compound	space group	method	result
CTi2	Pbcn, No. 60	r²SCAN	Ti 3d partial density of states at the Fermi level per eV per Ti atom 0.84; C 2p partial density of states at the Fermi level per eV per C atom 0.081
Co6Ge6Mg	P6/mmm, No. 191	r²SCAN	⟨V_Bader⟩(Mg) 5.5 Å^3; ⟨V_Bader⟩(Co) 11.5 Å^3; ⟨V_Bader⟩(Ge) 15.3 Å^3
Ga5PdSr2	Cmcm, No. 63	r²SCAN	electron occupation of the 4d subshell per palladium atom 9.5; occupied Pd 4d band center relative to the Fermi level -2.89 eV; electron occupation of the 4s subshell per gallium atom 1.2; occupied Ga 4s band center relative to the Fermi level -6.13 eV; electron occupation of the 4p subshell per gallium atom 2.3; occupied Ga 4p band center relative to the Fermi level -2.90 eV
Pd3PtAl3Si	R3	r²SCAN	average Pd Bader charge -1.33 e; average Pt Bader charge -2.44 e; average Al Bader charge 1.98 e; average Si Bader charge 0.49 e